Simulation summary

At the DFT-HSE06 level, C20H14F4O4 (P-1) shows a theoretical band-gap energy of 3.01 eV.